DFT results

HSE gives Ga7P5Sb2 (space group R3m, no. 160) ((10-10) in-plane biaxial strain of +1.5%) a computed energy gap of 0.24 eV.
SOGGA11 predicts that Cu2MnGeS4 (space group I-42m, no. 121) has a computed energy gap of 0.24 eV. In experiments on Cu2MnGeS4 (Pmn21), the band gap is 1.9 eV.